* LuCu3In2O6 in C2/m, temperature: 300, grain: 50, mass of: Lu, mass: 114.8: Boltzmann equation in the hybrid HSE06, with Lu's mass set to 114.8 average lattice thermal conductivity at 300 K for a grain size of 50 nm (BTE, HSE06, atomic mass of one element changed) 7.56 W/(m K)